{"formula": "Sr3Al2Hf3O12", "sg": "R3", "xc": "r2SCAN", "lattice parameter a [Å]": 9.170, "c lattice constant [Å]": 10.87}
{"formula": "MnCoAlB2", "sg": "Amm2", "case": "(010)-oriented surface, film thickness 10.1 Å", "xc": "PBEsol", "N(E) within ~0.2 eV of EF [states/eV per atom]": 0.689}
{"formula": "anti-CdI2-type Ti2O", "case": "Au substitutional on Ti (Au_Ti), 25% Au doping", "xc": "OFR2", "N(E) within ~0.4 eV of EF [states/eV per atom]": 0.620}
{"formula": "Mg2Cd2SeTe3", "sg": "Amm2", "xc": "HSE06", "calculated Eg [eV]": 2.0}
{"formula": "Li6Ce2Bi3As", "sg": "Cm", "xc": "PET-OMat-S (machine-learned potential)", "transverse elastic wave velocity in the polycrystal [km/s]": 2.097, "Debye temperature ΘD from the average sound velocity [K]": 243.3}
{"formula": "ScRhNiZn", "sg": "F-43m", "case": "neutral Zn on the Sc site (Zn_Sc), 32-site supercell, all Δμ = 0 relative to the elemental phases", "xc": "PET-MAD-S 1.6 (machine-learned potential)", "formation enthalpy [eV]": 1.0}
{"formula": "Mo2SeTe3", "sg": "Cm", "case": "freestanding sheet, 1 layer thick", "xc": "rVV10", "remark": "doubtful", "electron affinity [eV]": 4.1}
{"formula": "Mo2S2SeTe", "sg": "Pm", "case": "sheet, 3 layers", "xc": "r2SCAN+D3(BJ)", "calculated Eg [eV]": 0.2}